Simulation summary

| formula | space group | system | functional | remark | highest phonon wavenumber at q = 0 (without LO–TO splitting) [cm⁻¹] |
|---|---|---|---|---|---|
| Cd₂HgZnSe₃S | Pmm2, no. 25 | -1.2% (001) biaxial strain | Stillinger-Weber (force field) | without LO-TO splitting | 425 |